TiBr4/γ-TiAl(110) (Al-terminated) by detailed balance with unit sticking on RPBE//rev-vdW-DF2 (remark: the same calculation in rev-vdW-DF2 missed its lab check on binding energies) → log10 of the desorption rate constant in s⁻¹ (200 °C) 5.6, log10 of the desorption rate constant in s⁻¹ (300 °C) 7.6, log10 of the desorption rate constant in s⁻¹ (400 °C) 9.0
β-Si3N4(10-10) with 1.5 × 10¹⁴ Cl atoms/cm² adsorbed on the previously clean surface, reaction HCl(g) → Cl(surface) + 1/2 H2(g), surface unit cell of 1.32 nm² by rev-vdW-DF2//r2SCAN+rVV10 (remark: not checked against measurements; a rebuilt layer, which a real surface needn't reach) → mean reaction energy (from zero up to this coverage) -2.27 eV
theta-alumina, substitutional N on the O site, charge 0, spin 1/2, on the O site with 3 Al at a mean 1.79 Å, about Cs symmetry, nucleus: N with 3 Al at 1.82 to 1.91 Å, part of the defect and with the most spin by hybrid DFT (HSE06) → isotropic ¹⁴N hyperfine coupling a 24.0 MHz, axial ¹⁴N hyperfine coupling b (A∥ = a + 2b) 39.8 MHz, quadrupole coupling eQVzz/h of ¹⁴N 5.63 MHz, field-gradient asymmetry η 0.10, net spin on the atom (in its Voronoi cell) 0.853 electrons, net s spin on the atom (in its PAW sphere) 0.019 electrons
pristine amorphous InGaZnO4, reaction GaMe3 → GaMe2* + Me* (dissociative adsorption), 1.16 nm² surface cell by r2SCAN+rVV10 (remark: one patch of a glass that a learned potential made) → zero-point correction to the adsorption energy before reaction 0.05 eV, zero-point correction to the reaction energy (from the separated reactants to the product) 0.06 eV